| compound | symmetry | functional | computed layer band gap [eV] |
|---|---|---|---|
| Mg3ZnBr8 | R-3m | HSE06 | 4.98 |